First-principles data

We ran ωB97M-V/SMD//B3LYP-D4 with no outer waters on the aqueous [Zn(C₁₀H₁₃N₂O₈)]⁻ ion (distorted octahedral, singlet, ligand bound by 2 amine N and 4 carboxyl O, protonated at carboxyl O; ligand, in any protonation state: ethylenediaminetetraacetate) and found that its smallest Zn–O_carboxyl WBI is 0.07, its largest Wiberg bond index between Zn and a carboxyl O of the ligand is 0.14, its lowest Zn–N(amino) Wiberg bond order is 0.09 and its highest Wiberg bond order from Zn to the ligand's amine N is 0.10.

When an O atom (bonded to 1 H at 1.00 Å and 2 Al at 1.76 to 1.80 Å; bonded to the added H; 1.2 Å into the amorphous Al2O3 from the interface) at an O vacancy with added H (charge +3; 1.6 Å into the amorphous Al2O3 from the interface) in a stack of amorphous Al2O3 on β-Ga2O3(-201) is calculated with HSE06 (remark: one small model of the interface; the glass has partly ordered; includes a wider rearrangement of the stack; atoms move off their sites; the passivant doesn't stay bonded at the defect), the ground-state IAO charge of O is -0.79 e.

We ran r²SCAN on r²SCAN+rVV10 geometries on the adsorbed product of the step Ge-H* + SiMe3(NMe2) → Ge-SiMe3* + HNMe2 on Ge(111):H with a single H on every topmost Ge atom (coverage 0.80 per nm²) (remark: the product may have lower forms) and found that its ΔE_vac (adsorbate-covered minus adsorbate-free surface) is -0.36 eV.

When Os on Al's site in α-Al2O3 (R-3c) (charge -2, spin 1/2, about C1 symmetry, nucleus: Al with 6 O at 1.79 to 2.15 Å, 2.59 Å from the atom with the most spin) is calculated with DD-PBE0 on HSE06 geometries (remark: this charge is never the stable one; the isotropic part lacks core polarization), the ²⁷Al isotropic hyperfine coupling constant is 22.0 MHz and the ²⁷Al dipolar hyperfine coupling b (A∥ = a_iso + 2b) is 2.62 MHz.

We ran HSE06 on As on Si's site next to Pt on Si's site in diamond cubic Si (Fd-3m) (in its lowest form at each charge) (remark: the spin is unsure) and found that its (0/1-) thermodynamic transition level above the valence band edge is 1.02 eV, its pressure coefficient of the (0/-1) transition level relative to the valence band maximum is 0 meV/GPa and its ∂(E_CBM − ε(0/-1))/∂P is -18 meV/GPa.

We ran HSE06 on a Si–Y defect pair (SiHf–YHf) in o-HfO₂ (#29) (charge 0, spin 1/2, about C1 symmetry, nucleus: Si with 4 O at 1.67 to 1.71 Å, part of the defect, 2.77 Å from the atom with the most spin) (remark: a lower, rearranged state exists; the electron may be partly the host's own; the isotropic part lacks core polarization) and found that its isotropic hyperfine constant a(²⁹Si) is 2.17 MHz and its ²⁹Si anisotropic hyperfine parameter b (with A∥ = a + 2b) is -0.38 MHz.

When the reaction Hf(acac)* + F* + Sn(acac)2(g) → Hf(acac)2* + SnF(acac)(g) at a top Hf atom (originally bonded to 6 F) on HfF4(-111) (1.78 nm² cell) is calculated with r²SCAN+rVV10 (remark: not checked against measurements), the ΔE of ligand uptake is -0.69 eV.

We ran HISS on In_Hf point defect close to the interface of amorphous HfO₂ on amorphous InGaZnO₄ (0.4 Å into the amorphous HfO2 from interface 1, at a site bonded to 6 O) (remark: one site in one model; shallow levels aren't counted; includes a wider rearrangement of the stack) and found that its stable defect charge at EF − EV = 0, with EV that of a-InGaZnO₄ is 1 e and its stable charge state with the Fermi level at the conduction band minimum of a-InGaZnO₄ is -1 e.